Calculated properties

## CaMg6Y2 (P6/mmm)
TM results
calculated band gap: 0.00 eV

## CaMgSn (P4/nmm, tetragonal), Ge substituting for Sn, 1 out of 8
vdW-DF2 results
remark: doubtful: it includes the strain energy of another functional's geometry
substitution energy: -0.06 eV

## α-V2O5 (Pmmn), Re substituting for V, 1 in 8
PBEsol+U results
net spin moment of the cell: 2 μB
largest spin moment on one atom: 0.932 μB

## Ge<sub>2</sub>Pd<sub>7</sub>Sn (Fmmm, orthorhombic), Pt substituting for Pd (11-fold site), 1 out of 21
DFT-r2SCAN results
substitution energy: 0.04 eV

## α-O<sub>7</sub>Si<sub>2</sub>Y<sub>2</sub> (P-1, triclinic), neutral vacancy on the O sublattice (site 2 of 14), 44-site supercell
DFT-HSE06 results
calculated widest gap near the Fermi level: 4.022 eV
calculated gap between filled and empty levels: 4.022 eV

## FI<sub>2</sub>La, Bi substituting for La in a sheet, 1 out of 9
HSEsol results
electron affinity: 3.37 eV

## BiInSe<sub>3</sub> (Pnma, orthorhombic), (100) slab, 9.8 Å thick film
DFT-HSE06 results
electron affinity: 5.06 eV

## As<sub>3</sub>Pd<sub>4</sub>Sr<sub>2</sub> (I-4m2, tetragonal), Co substituting for Pd (3-fold site), 1 out of 20
HSE03 results
density of states within about 0.4 eV of the Fermi level: 0.330 states/eV per atom

## MgLaNi2Ga2 (P-3m1), (11-20) surface, 4.2 Å film
DFT-HSE06 results
density of states within about 0.2 eV of the Fermi level: 0.547 states/eV per atom

## CoNiZn<sub>2</sub> (Fm-3m, cubic), (110) slab, 8.0 Å thick film
DFT-PBEsol results
net magnetic moment: 0.11 μB/atom

## AgIn<sub>3</sub>P<sub>2</sub>Se<sub>2</sub> (P-4m2, tetragonal), Tl substituting for In (next to 4 P), 1 out of 12
r²SCANh results
calculated widest gap near the Fermi level: 0.894 eV
calculated gap between filled and empty levels: 0.894 eV

## Ba<sub>2</sub>LaO<sub>6</sub>Ta (C2/m, monoclinic), P substituting for O (4-fold site), 1 out of 24
DFT-PBEsol results
net spin moment of the cell: 1 μB
largest spin moment on one atom: 0.406 μB

## Ag<sub>3</sub>Mg (P6<sub>3</sub>/mmc, hexagonal), (0001) slab, 9.5 Å thick film
AM05 results
remark: doubtful
density of states within about 0.2 eV of the Fermi level: 0.309 states/eV per atom

## Rb<sub>2</sub>S<sub>4</sub>SnTh (P2/m, monoclinic)
DFT-HSE06 results
lattice constant a: 7.397 Å
lattice constant b: 4.238 Å
lattice constant c: 7.963 Å

## HgZnS2, (110) film, about 8 Å thick (on the ordered crystal's own axes), with Te for the outermost S
DFT-HSE06 results
calculated band gap: 2.35 eV

## Y3Pt2PdIn2Sn (Amm2), (010) surface, 6.6 Å film
optB88-vdW results
remark: doubtful
density of states within about 0.2 eV of the Fermi level: 0.947 states/eV per atom

## IrRh (Pmmn)
v2-sregTM results
density of states within about 0.2 eV of the Fermi level: 1.095 states/eV per atom

## ScSe<sub>2</sub>, (001) surface slab, with a thickness of about 10 Å
DFT-HSE06 results
calculated band gap: 1.80 eV

## As<sub>2</sub>GeSr<sub>2</sub> (P2<sub>1</sub>/c, monoclinic)
mBEEF results
onset of strong absorption (10 per μm): 1.467 eV
reflectance at 589 nm: 34.67 %
extinction coefficient at 589 nm: 1.010
refractive index at 193 nm: 1.445
extinction coefficient at 193 nm: 1.947

## CoZr<sub>4</sub> (Ibam, orthorhombic), (010) slab, 12.6 Å thick film
DFT (LDA) results
work function: 2.84 eV

## Ag<sub>3</sub>AuRh<sub>2</sub>Zn<sub>6</sub> (I4mm, tetragonal)
AM05 results
density of states within about 0.4 eV of the Fermi level: 0.262 states/eV per atom

## Pb<sub>2</sub>STe (R3m, rhombohedral), (11-20) slab, 10.6 Å thick film
MS0 results
remark: doubtful: it includes the strain energy of another functional's geometry
surface energy: 0.27 J/m2

## CaZnIn (P-62m), (10-10) surface, 6.3 Å film
r²SCAN+rVV10 results
surface energy: 1.01 J/m2

## SV (P-6m2, hexagonal), (11-20) slab, 6.2 Å thick film
PBEsol+SOC results
net magnetic moment: 0.41 μB/atom